Calculated properties

* RaSi2P2 (P42mc): DFT-r2SCAN heat of formation -0.65 eV atom⁻¹
* Sc3IrZn (Cmcm): DFT-r2SCAN average Bader volume of Sc 13.4 Å³, average Bader volume of Ir 33.0 Å³, average Bader volume of Zn 22.6 Å³